Calculated properties

We ran DFT-HSE06 on an aluminum substitutional on zirconium adjacent to a carbon substitutional on oxygen (AlZr–CO) in ordered Hf₀.₅Zr₀.₅O₂ (space group #7) (polar orthorhombic phase, Hf and Zr in alternate (001) planes, charge 0, spin 1/2, on the O site with 1 Hf and 2 Zr at a mean 2.11 Å, about C1 symmetry, nucleus: Al with 3 O at 1.77 to 1.85 Å and 1 C at 1.94 Å, part of the defect, 1.94 Å from the atom with the most spin) and found that its quadrupole coupling eQVzz/h of ²⁷Al is -19.0 MHz, its field-gradient asymmetry η is 0.61, its net spin on the atom (in its Voronoi cell) is 0.012 electrons, its net s spin on the atom (in its PAW sphere) is -0.005 electrons, its net p spin on the atom (in its PAW sphere) is -0.001 electrons and its net d spin on the atom (in its PAW sphere) is 0.005 electrons.

When scission of the boron–oxygen bond of B(OH)₂-OSi(OH)₃, a cluster model of borosilicate glass, by HF₂⁻ accompanied by NH₄⁺ in water (3 further explicit waters, etchant at 1 mol/L, its parts already together, associative path) is calculated with ωB97M-V/C-PCM//B3LYP-D4 (remark: this method missed its lab check), the Gibbs energy of the first intermediate relative to the separated reactants (adduct, 25 °C) is 6.7 kJ/mol.

When the reaction CH3CH(CH3)OH* → CH3CH(CH3)O* + H* on Mo(110) precovered with 4.5 N(CH3)2 per nm² (1.12 nm² cell) is calculated with harmonic transition-state theory on rev-vdW-DF2 (remark: this method missed its lab check on clean surfaces' barriers; the layer rearranges into a higher form than its reference, and a lower one may exist; may be too fast, as any rise to the separated fragments isn't counted), the log10 of the forward rate constant in s⁻¹ (200 °C) is 7.9, the log10 of the forward rate constant in s⁻¹ (300 °C) is 8.4 and the log10 of the forward rate constant in s⁻¹ (400 °C) is 8.7.

When NH₃* on Al/Ni-terminated NiAl(110) precovered with 6.4 NH/nm² (0.94 nm² cell) is calculated with optB88-vdW//rev-vdW-DF2 (remark: the same calculation in rev-vdW-DF2 missed its lab check on clean surfaces; the surface itself rearranges), the adsorption energy (negative if bound) is -0.68 eV and the change in adsorption energy from the clean surface (positive if weaker) is 0.20 eV.

We ran LAK on r²SCAN geometries on an In atom (with a share of the trapped electrons; neighbours O at 2.18, 2.19, 2.22 and 2.41 Å; nearest metal Zn at 2.59 Å; 2.67 Å from the defect) at interstitial H (charge -1; as a hydroxyl; nearest metals Zn at 2.4 Å, Zn at 2.4 Å, Ga at 2.6 Å, In at 2.7 Å and Ga at 3.0 Å) in amorphous InGaZnO_x (In/Ga/Zn molar ratio 1/3/6) (remark: such values missed their lab check, which had only other elements; a learned potential made the glass; metals trap two of the electrons, and in HSE06 such forms are almost never as stable as charge +1; includes a lasting rearrangement of the glass) and found that its quadrupole coupling C_Q of ¹¹⁵In is -381 MHz and its field-gradient asymmetry η is 0.28.

We ran DFT-PBEsol on the band of the bend of OH bonded to two Hf (the 2nd highest in wavenumber of 5 such; one mode per cell) at the reacting site after the step O-H* + (O)2HfCl2* → (O)3HfCl* + HCl (earlier: HfCl4 binds at O-H and loses Cl as HCl, then the grafted group loses Cl as HCl to another O-H; one surface proton had also moved) on hydroxylated (001)-oriented monoclinic HfO₂ surface with 7.6 × 10¹⁴ bridging OH/cm² (1.1 nm² cell) (remark: such values missed their lab check in r2SCAN+rVV10; the product may have lower forms) and found that its harmonic wavenumber is 1142 cm-1.

We ran r²SCAN+rVV10 on rev-vdW-DF2 geometries on an ordered monolayer of the thiol C6H5F9S (R-SH → RS* + ½ H2, R = 1H,1H,2H,2H-perfluorohexyl) on bare Rh(111) (2.68 molecules per nm², 1 per cell) (remark: not checked against measurements) and found that its reaction energy per molecule (from the uncoated surface and the gas, negative if favourable) is -2.70 eV and its work function of the uncoated surface is 5.24 eV.

When a scandium substitutional on tin (ScSn) in rutile tin dioxide (charge +1, spin 1, about C2v symmetry, nucleus: Sn with 6 O at 2.06 to 2.08 Å, 3.61 Å from the atom with the most spin, mean of 4 alike) is calculated with DFT-HSE06 (remark: the isotropic part lacks core polarization), the principal ¹¹⁹Sn hyperfine value (smallest in size) is 10.7 MHz, the principal ¹¹⁹Sn hyperfine value (middle in size) is 12.4 MHz and the principal ¹¹⁹Sn hyperfine value (largest in size) is 12.7 MHz.